Simulation summary

1. Sc2ZrNi2 (No. 127): DFT-r2SCAN formation energy -0.3 eV per atom
2. AgAu6Sn2 (No. 12): DFT-r2SCAN formation energy 0.0 eV per atom